Simulation summary

Task: estimate the PBEsol on r2SCAN geometries result for Ru on Pd's site in amorphous Pd80Si20 (mean over sites) (remark: not checked against measurements; a learned potential made the glass; the electronic state varies in some hops; other atoms move most in some hops; some hops don't start from their lowest state; only 2 sites gave a value; sites were chosen for an easy hop of the host's atom).
Answer: activation barrier for a jump into an adjacent vacant Pd site 0.18 eV